First-principles data

[vdW-DF-C09] WMo14Al (P4/mmm), neutral O_i, vs. pure elements, 32 atoms/cell (remark: doubtful: it includes the strain energy of another functional's geometry): energy of formation = -2.14 eV
[DFT (PBEsol)] Ba3Sc2ZrO9 (P-3m1), neutral O_i, vs. pure elements, 30 atoms/cell: energy of formation = 0.62 eV
[r2SCAN+SOC] InGa4AlSb6 (Cm), neutral Vac_Sb (site 4 of 4), vs. pure elements, 36 atoms/cell (remark: doubtful: it includes the strain energy of another functional's geometry): energy of formation = 2.91 eV
[DFT (LDA)] In7GaP5As3 (P3m1), neutral P vacancy (site 2 of 5), 48-atom cell, from the pure elements (remark: doubtful: it includes the strain energy of another functional's geometry): energy of formation = 2.71 eV
[DFT (PBEsol)] Al5P2Sb3 (R3m), neutral Vac_P (site 1 of 2), vs. pure elements, 70 atoms/cell (remark: doubtful): energy of formation = 3.21 eV
[MACE-MPA-0 (machine-learned potential)] Sc3GaO (P63/mmc), neutral Vac_O, vs. pure elements, 30 atoms/cell: energy of formation = 6.29 eV
[r2SCAN+rVV10] Li2MgCoF6 (R3), neutral F vacancy (site 1 of 2), 40-atom cell, from the pure elements: energy of formation = 6.30 eV
[PET-OMAD-S (machine-learned potential)] Sc3Si5 (P1), neutral Vac_Si (6-fold site), Si-rich environment, 32 atoms per supercell: energy of formation = 1.02 eV
[hybrid DFT (HSE06)] Y6BiAs2S3 (P-1), neutral Vac_S (site 1 of 2), vs. pure elements, 36 atoms/cell (remark: doubtful: it includes the strain energy of another functional's geometry): energy of formation = 4.56 eV
[DFT (r2SCAN)] MnAu14Ge (Amm2), neutral Vac_Au (site 5 of 7), vs. pure elements, 32 atoms/cell: energy of formation = 0.29 eV
[LAK] CaRu6P4 (P-6m2), neutral N interstitial, 33-atom cell, from the pure elements (remark: doubtful: it includes the strain energy of another functional's geometry): energy of formation = 1.92 eV
[DFT (LDA)] YScN2 (Pmm2), neutral Vac_Sc (site 2 of 4), vs. pure elements, 32 atoms/cell (remark: doubtful: it includes the strain energy of another functional's geometry): energy of formation = 9.41 eV